We ran revTPSS on Sn2SiSSe5 (P3m1, trigonal) and found that its calculated lowest direct band-gap energy E_dir is 0.738 eV.

We ran WC on InZnAsSe (R3m, rhombohedral) and found that its formation energy from the elements is -0.4 eV atom⁻¹.

We ran MACE-MPA-0 (machine-learned potential) on ZnCd2Ge2O7 (P-42_1m, tetragonal) and found that its minimum optical phonon frequency ω_min at the Γ point (imaginary modes negative) is -43.67 1/cm.

We ran DFT (LDA) on SnCa2Te3 (P-3m1, trigonal) and found that its atomic volume is 30 A^3/atom.